PBE0-D3(BJ)//ωB97X-D3(BJ) gives dissociative electron ionisation of an isolated ReOF3 molecule into ReOF2⁺, atomic fluorine and 2 outgoing electrons (remark: not checked against measurements; a ground state's spin is unsure) a thermochemical threshold energy at 0 K of 13.63 eV.